DFT results

1. cubic Fe (001) surface (Fm-3m), 8.5-Å-thick slab: GGA-PBEsol (remark: doubtful) average nearest-neighbor distance ⟨dNN⟩ 2.368 angstrom, geometric slab thickness excluding atomic radii 6.707 angstrom, closest atom–atom distance 2.355 angstrom